{"compound": "an α-In2Se3-type monolayer of Ga2S3", "system": "at -2% biaxial strain, uniform polarization reversal at fixed lattice, starting with the fourfold metal below and sixfold above, s is the path length over all atoms", "method": "r²SCAN+rVV10", "remark": "not checked against measurements", "electrostatic potential step ΔV at path length s = 1.92 Å (upper minus lower vacuum) [V]": 0.00}